Computed values

DFT (PBEsol) gives Hf2Pt2Co2ZnGa in P-4m2 a net magnetic moment μ of 0.28 μ_B/atom. OFR2 predicts that RbTiBr3 in P6_3/mmc (-0.8% biaxial strain in the (11-20) plane) (remark: doubtful: the k-mesh, or the interpolation on it, may be too coarse) has a net magnetic moment μ of 0.28 μ_B/atom. BEEF-vdW predicts that Fe5Pt4Ni in P4/mmm (+0.75% uniaxial strain along [001]) has a net magnetic moment μ of 1.62 μ_B/atom. r2SCAN meta-GGA predicts that CoMnNi4 in Pm (on the lattice of CoPtNi4) has a net magnetic moment μ of 1.41 μ_B/atom. PBEsol+SOC gives L12 VPt3 (+3% biaxial strain in the (001) plane) a net magnetic moment μ of 0.32 μ_B/atom. When unstrained VPt3 (Cu3Au type, Pm-3m) is measured, the saturation moment per atom is 0.0253 μB (atomically ordered). r²SCAN+rVV10 gives Hf2ZrVN4 in Pmmm (on the lattice of Hf2ZrTiN4) a net magnetic moment μ of 0.27 μ_B/atom. DFT-LDA predicts that VZr2Pt2S10 in P-3m1 has a net magnetic moment μ of 0.07 μ_B/atom. DFT-LDA gives Mn2PdNiSb2 in R3m a net magnetic moment μ of 1.33 μ_B/atom. HSE06 hybrid DFT predicts that FeIr2Zn in R-3m (spins parallel) has a net magnetic moment μ of 0.99 μ_B/atom. DFT (PBEsol) predicts that Mg4Ce2PtCu in Amm2 has a net magnetic moment μ of 0.21 μ_B/atom. DFT (PBEsol) gives Re3Se2Te4 in P-6m2 a net magnetic moment μ of 0.18 μ_B/atom. DFT (PBEsol) gives barium vanadium sulfide in Pm-3m (at 2 GPa) (remark: doubtful) a net magnetic moment μ of 0.07 μ_B/atom.